Computed values

At the r²SCAN+rVV10 level, a C atom (in CH3; bonded to 3 H, and to Si of the surface) of reacted GaMe3 (split into C2H6Ga (on O) and CH3 (on Si)) on dried a-SiO$_{2}$ slab with a free OH coverage of 1.4 nm⁻² and strained Si exposed at the surface (areal coverage of 0.69 per square nanometer) (remark: one small patch, and a learned potential made the glass; the surface is metastable, as it has a lower form; other products may be lower) shows a bond distance R(C–H) of 1.09 Å, a C–Si(surf) bond length of 1.84 Å and a height z (z = 0 at the top heavy atom of the adsorbate-free surface) of 0.1 Å.